{"compound": "Mn2CrV3P6O24", "space_group": "P1, #1", "method": "r²SCAN+U shifted to the HSE06 gap", "n(0)": 1.88, "optical permittivity ε_opt": 3.52, "refractive index at a wavelength of 589 nm": 1.79, "optical anisotropy Δn in the long-wavelength limit": 0.056, "birefringence at a wavelength of 589 nm": 0.201, "direct absorption edge (α = 1 μm⁻¹) [eV]": 1.79}
{"compound": "BiBa4AsCl2", "space_group": "P2/m, #10", "method": "r²SCAN+rVV10 shifted to the HSE06 gap", "n(0)": 2.54, "optical permittivity ε_opt": 6.46, "refractive index at a wavelength of 589 nm": 2.84, "optical anisotropy Δn in the long-wavelength limit": 0.030, "birefringence at a wavelength of 589 nm": 0.304, "direct absorption edge (α = 1 μm⁻¹) [eV]": 1.31}
{"compound": "AgCrF7", "space_group": "Pnma", "method": "r²SCAN shifted to the HSE06 gap", "n(0)": 1.96, "optical permittivity ε_opt": 3.84, "refractive index at a wavelength of 589 nm": 2.25, "optical anisotropy Δn in the long-wavelength limit": 0.436, "birefringence at a wavelength of 589 nm": 0.698, "direct absorption edge (α = 1 μm⁻¹) [eV]": 2.39}
{"compound": "Bi3AgTe5", "space_group": "C2/m, #12", "method": "r²SCAN+rVV10 shifted to the HSE06 gap", "n(0)": 5.08, "optical permittivity ε_opt": 25.8, "refractive index at a wavelength of 589 nm": 5.53, "optical anisotropy Δn in the long-wavelength limit": 0.370, "birefringence at a wavelength of 589 nm": 0.595, "direct absorption edge (α = 1 μm⁻¹) [eV]": 0.89}